{"compound": "Cs5CuSb2", "space_group": "R-3m", "system": "(11-20) surface, 12.7 Å film", "method": "PBEsol", "ionization potential (IP) [eV]": 2.09}
{"compound": "Ni2CoCu5Al8", "space_group": "Amm2, #38", "method": "MACE-MPA-0 (machine-learned potential)", "G_VRH [GPa]": 42.51, "VRH Young's modulus [GPa]": 116.0, "maximum phonon frequency at Γ (simulation cell) [cm^-1]": 342.4, "E_mix (ref. NiCu3Al4 and NiCo3Al4, both Cmmm) [meV/atom]": -10.22, "Voigt-Reuss-Hill Poisson ratio ν_VRH": 0.364, "polycrystalline longitudinal sound velocity [km s⁻¹]": 5.838}
{"compound": "Hf5AlPb2(101) slab", "space_group": "I4/mcm, #140", "system": "film thickness 12.3 Å", "method": "optPBE-vdW", "vacuum work function [eV]": 3.91}
{"compound": "MnNiSe3", "space_group": "R-3", "system": "(0001) surface, 10.5 Å film", "method": "rMS-RPBEl", "remark": "doubtful: it includes the strain energy of another functional's geometry", "surface energy γ [J/m2]": -0.22}
{"compound": "Ti5Te4", "space_group": "I4/m", "method": "vdW-DF3-opt1", "remark": "doubtful: it includes the strain energy of another functional's geometry", "ΔHf [eV/atom]": -0.72}
{"compound": "Ba5V5O14", "space_group": "P-3m1, #164", "system": "Y_{V} defect (site 1 of 3), 1-in-5 replacement", "method": "r2SCAN", "unit-cell parameter a [Å]": 5.832, "c-axis length [Å]": 12.42, "average of the 6 shortest interatomic distances from the doping site [Å]": 2.202, "relative change in mean atomic volume [%]": 5.351}
{"compound": "Pt5GaAs", "space_group": "P4/mmm, #123", "system": "H_{i}× defect, supercell of 28 atoms", "method": "HISS", "density of states within about 0.4 eV of the Fermi energy [states/eV per atom]": 0.170}
{"compound": "LiO(010) slab", "space_group": "Pnma, #62", "system": "film thickness 9.8 Å", "method": "MACE-MPA-0 (machine-learned potential)", "surface energy γ [J/m2]": 0.58}
{"compound": "LaAl3O6(001) slab", "space_group": "C2/c, #15", "system": "film thickness 10.9 Å", "method": "PBEsol+D3(BJ)", "calculated min. direct gap [eV]": 3.787}
{"compound": "KNaAuAsO4", "space_group": "I-4, #82", "method": "r2SCAN", "calculated band gap [eV]": 0.73}
{"compound": "VSnS4(110) slab", "space_group": "Imma, #74", "system": "film thickness 4.9 Å", "method": "PBEsol", "density of states within about 0.2 eV of the Fermi energy [states/eV per atom]": 0.259, "largest single-site spin moment (m_max) [Bohr magnetons]": 0.162}
{"compound": "Zr3Rh2AuAl3", "space_group": "P-62m, #189", "system": "Au_{Zr}× defect, supercell of 27 atoms", "method": "HSEsol+SOC", "density of states within about 0.4 eV of the Fermi energy [states/eV per atom]": 0.358}
{"compound": "Li2S(11-20) slab", "space_group": "P6_3/mmc, #194", "system": "film thickness 7.8 Å", "method": "PBEsol", "ionization potential (IP) [eV]": 5.04}
{"compound": "Pt8In2P", "space_group": "P4/mmm, #123", "method": "optB88-vdW", "density of states within about 0.4 eV of the Fermi energy [states/eV per atom]": 0.471}
{"compound": "La4HfAs5", "space_group": "I4, #79", "system": "P_{As} defect (next to 2 Hf and 4 La), 1-in-15 replacement", "method": "HSE06", "density of states within about 0.4 eV of the Fermi energy [states/eV per atom]": 0.206}
{"compound": "AgGa2Se4", "space_group": "P-42m", "system": "Au substituting for Ag, 1 in 4", "method": "HSE06", "density of states within about 0.4 eV of the Fermi energy [states/eV per atom]": 0.370}